{"formula": "VCo5Ga6", "sg": "Immm", "case": "+1% biaxial strain in the (010) plane", "xc": "PBEsol", "d_max from V to its first coordination shell [angstrom]": 2.885, "ε_⊥ (normal to the (010) plane) [%]": -1.358}
{"formula": "orthorhombic Ta-V compound Ta7V", "sg": "Pmmm, #47", "case": "(100) biaxial strain, ε = +0.8%", "xc": "r²SCAN", "d_max from V to its first coordination shell [angstrom]": 2.847, "ε_⊥ (normal to the (100) plane) [%]": -0.921}